In<sub>2</sub>ZnCl<sub>4</sub> (space group P2<sub>1</sub>/m, #11) / r²SCAN+rVV10 / energy of formation: -1.18 eV/atom
Zn<sub>2</sub>AgZr (space group Cmcm, #63) / r2SCAN / resistivity times mean free path along worst axis: 15.8 ×10⁻¹⁶ Ω m²
CoIr6B3 (space group P21/m) / r2SCAN / sizes of spin moments (with spin-orbit coupling, Co): 2.09 μB / net spin moment (with spin-orbit coupling): 2.41 μB per formula unit
GaPb<sub>2</sub>NaO<sub>6</sub> (space group R3, #146) / HSE06 / computed least direct gap: 1.58 eV / computed band gap with spin-orbit coupling: 1.55 eV / computed least direct gap with spin-orbit coupling: 1.58 eV